First-principles data

ZnFe₂Cr (space group Cmmm) | DFT-r2SCAN | resistivity times mean free path along worst axis 14.6 ×10⁻¹⁶ Ω m² | spin polarisation of current 32 %
ZrTa2Ru (space group Immm) | DFT-r2SCAN | resistivity times mean free path along worst axis 21.5 ×10⁻¹⁶ Ω m²